DFT results

With r2SCAN+rVV10, we obtain for As4 S5 (space group P21/m) a ⟨V_Bader⟩(As) of 22.2 Å³ and a ⟨V_Bader⟩(S) of 27.6 Å³.
With r2SCAN, we obtain for CeRu4As12 (space group Im-3) a ⟨V_Bader⟩(Ce) of 20.4 Å³, a ⟨V_Bader⟩(Ru) of 16.4 Å³ and a ⟨V_Bader⟩(As) of 18.7 Å³.
Calculations on Au6 Ni1 Zn1 (space group P4/mmm) with r2SCAN yield a ⟨V_Bader⟩(Ni) of 11.7 Å³, a ⟨V_Bader⟩(Au) of 17.8 Å³ and a ⟨V_Bader⟩(Zn) of 11.3 Å³.
With r2SCAN, we obtain for Ag3F8 (space group P21/c) a ⟨V_Bader⟩(Ag) of 14.1 Å³ and a ⟨V_Bader⟩(F) of 13.4 Å³.
With r2SCAN, we obtain for La2IrSn2 (space group C2/m) a ⟨V_Bader⟩(La) of 24.2 Å³, a ⟨V_Bader⟩(Ir) of 28.3 Å³ and a ⟨V_Bader⟩(Sn) of 29.9 Å³.
Calculations on Mn3 O8 Ti1 (space group P63mc) with r2SCAN+U yield a ⟨V_Bader⟩(Mn) of 6.7 Å³, a ⟨V_Bader⟩(Ti) of 7.0 Å³ and a ⟨V_Bader⟩(O) of 12.3 Å³.
Calculations on Ga2 Po5 (space group I4/m) with r2SCAN+rVV10 yield a ⟨V_Bader⟩(Ga) of 18.9 Å³ and a ⟨V_Bader⟩(Po) of 40.1 Å³.
Calculations on Ba3NiSb2O9 (space group P63mc) with r2SCAN+U yield a ⟨V_Bader⟩(Ba) of 21.9 Å³, a ⟨V_Bader⟩(Ni) of 8.7 Å³, a ⟨V_Bader⟩(Sb) of 8.8 Å³ and a ⟨V_Bader⟩(O) of 13.0 Å³.
With r2SCAN, we obtain for Cr1 H7 Na3 (space group Cm) a ⟨V_Bader⟩(Na) of 9.4 Å³, a ⟨V_Bader⟩(Cr) of 10.0 Å³ and a ⟨V_Bader⟩(H) of 10.5 Å³.
With r2SCAN, we obtain for Ga3 La2 Ni1 (space group Fmmm) a ⟨V_Bader⟩(La) of 23.7 Å³, a ⟨V_Bader⟩(Ni) of 20.1 Å³ and a ⟨V_Bader⟩(Ga) of 23.3 Å³.
With r2SCAN+rVV10, we obtain for monoclinic Pb3(PO4)2 a ⟨V_Bader⟩(Pb) of 20.2 Å³, a ⟨V_Bader⟩(P) of 2.8 Å³ and a ⟨V_Bader⟩(O) of 14.0 Å³.
With r2SCAN, we obtain for N1 Nb2 O5 Y1 (space group P1) a ⟨V_Bader⟩(Y) of 12.1 Å³, a ⟨V_Bader⟩(Nb) of 9.5 Å³, a ⟨V_Bader⟩(O) of 13.0 Å³ and a ⟨V_Bader⟩(N) of 14.2 Å³.